DFT results

Task: estimate the r²SCAN result for BaZn2GaGe (I4mm).
Answer: mean net atomic charge of Ba from Bader analysis 1.22 e, mean net atomic charge of Zn from Bader analysis -0.01 e, mean net atomic charge of Ga from Bader analysis -0.37 e and mean net atomic charge of Ge from Bader analysis -0.83 e

Task: estimate the r²SCAN result for La3Rh3Ga8 (C2/m, #12).
Answer: enthalpy of formation -0.76 eV atom⁻¹

Task: estimate the r²SCAN result for La2Ni2Ga (Cmmm, #65).
Answer: density of states at the Fermi level 0.62 per eV per atom

Q: What does r²SCAN give for Sc4Ag3Al (R-3m, #166)?
A: The Sc 3d orbital occupancy per atom is 1.8, the EF-referenced center of mass of the occupied Sc 3d partial DOS is -1.74 eV, the Ag 4d orbital occupancy per atom is 9.7, the EF-referenced center of mass of the occupied Ag 4d partial DOS is -5.37 eV, the Al 3p orbital occupancy per atom is 2.9 and the EF-referenced center of mass of the occupied Al 3p partial DOS is -2.16 eV.

Task: estimate the GW (G0W0 from r²SCAN) result for YBi2O4I (P4/mmm).
Answer: calculated direct band gap 3.23 eV, VBM quasiparticle weight Z 0.79, quasiparticle weight at the conduction band minimum 0.82, bandgap calculated with spin–orbit coupling (SOC) 2.29 eV and calculated lowest direct energy gap with spin–orbit effects 2.56 eV

Q: What does r²SCAN give for Sr2Pt3Ga4Al (P-4m2, #115)?
A: The ωp is 4.86 eV, the root mean square (RMS) electron velocity on the Fermi surface is 6.21 ×10⁵ m/s, the product of electrical resistivity ρ and carrier mean free path λ is 13.2 ×10⁻¹⁶ Ω m², the lowest plasma frequency ωp is 2.85 eV, the plasma frequency along the direction where it is highest is 5.60 eV and the electrical resistivity times electron mean free path (ρ·λ) for transport along the best axis is 10.1 ×10⁻¹⁶ Ω m².

Task: estimate the r²SCAN result for CsSbF6 (R-3, #148).
Answer: shear elastic modulus 6.9 GPa, tensile modulus 17.8 GPa, ν 0.30, ρ 4.24 g/cc, bulk modulus B 14.6 GPa and universal anisotropy factor AU 3.3

Task: estimate the r²SCAN result for BaSrGdNbO6 (P-1, #2).
Answer: mean net atomic charge of Ba from Bader analysis 1.57 e, mean net atomic charge of Sr from Bader analysis 1.63 e, mean net atomic charge of Gd from Bader analysis 2.12 e, mean net atomic charge of Nb from Bader analysis 2.87 e and mean net atomic charge of O from Bader analysis -1.36 e

Q: What does r²SCAN give for Pd3S8 (R-3, #148)?
A: The mean Bader atomic volume of palladium is 15.4 Å3 and the mean Bader atomic volume of sulfur is 19.4 Å3.

Task: estimate the r²SCAN result for Sr2Ru7B8 (P42/m, #84).
Answer: unscreened intraband plasma energy 2.07 eV, minimum principal-axis bare plasma energy ħω_p,min 1.86 eV, first (lowest) plasmon energy 18.23 eV, solar absorptance at zero transmittance 52 %, light transmittance τv of a 10 nm layer 23 % and hyperbolic spectral bandwidth Δ(ħω) 0.00 eV

Q: What does r²SCAN give for RbK3(O2)3 (R-3c, #167)?
A: The unsigned quadrupole coupling constant (QCC) of K is 3.50 MHz, the K NQR frequency ν_NQR (highest line) is 1.82 MHz, the zz component of the O electric-field-gradient tensor in its principal axis system is 25.3 ×10²¹ V/m², the asymmetry parameter of the electric field gradient at O is 0.67, the unsigned quadrupole coupling constant (QCC) of O is 15.6 MHz and the O NQR frequency ν_NQR (highest line) is 4.37 MHz.

Q: What does r²SCAN+rVV10 give for C12H16Cl4N2O6Pd (P-1)?
A: The elastic modulus c45 is -1.5 GPa, the elastic modulus c46 is 2.3 GPa and the elastic modulus c56 is -8.1 GPa.

Q: What does r²SCAN+U give for NiPd2F8 (C2/m, #12)?
A: The valence-band separation Ev1 − Ev2 within the VBM spin channel is 0.00 eV.

Task: estimate the r²SCAN+rVV10 result for Sr2Cu2NpSe5 (C2/m, #12).
Answer: distance to the convex hull 0.0 meV per atom, E_coh 4.58 eV atom⁻¹, ρ 6.45 g/cc and heat of formation with spin-orbit effects included -1.515 eV atom⁻¹

Q: What does r²SCAN+rVV10 give for C20H34N4O18U2 (P-1)?
A: The incompressibility is 18 GPa.

Task: estimate the r²SCAN result for EuPd3 (Pm-3m, #221).
Answer: ωp 2.83 eV, root mean square (RMS) electron velocity on the Fermi surface 1.70 ×10⁵ m/s and product of electrical resistivity ρ and carrier mean free path λ 15.0 ×10⁻¹⁶ Ω m²